Simulation summary

We ran hybrid DFT (HSE06) on CuNiMg₂ [Fm-3m] and found that its density of electronic states g(E) within roughly 0.2 eV on either side of the Fermi level is 0.317 states/eV per atom and its average Fermi velocity is 10.61 10⁵ m/s.
When NiPtCo₂Fe₂ [P4/mmm] is calculated with r²SCAN+rVV10, the density of electronic states g(E) within roughly 0.2 eV on either side of the Fermi level is 0.674 states/eV per atom, the spin polarisation in the vicinity of the Fermi level is -63.28 % and the highest spin moment of any atom is 3.022 μB.